First-principles data

Ca3Ti2O7 (Cmc21) | HSE (remark: the crystal is unstable) | energy given off in reacting with ice: 0.54 eV per molecule
monoclinic VP$_2$O$_7$ (C2/c) | r²SCAN+U (remark: the crystal is unstable) | energy given off in reacting with ice: 0.26 eV per molecule
tetragonal Sr$_4$CaO$_5$ (strontium calcium oxide) (I4/m) | r²SCAN (remark: the crystal is unstable) | energy given off in reacting with ice: 0.83 eV per molecule
tetragonal Zr$_3$SiO$_8$ (I-42m) | r²SCAN (remark: the crystal is unstable) | energy given off in reacting with ice: 0.41 eV per molecule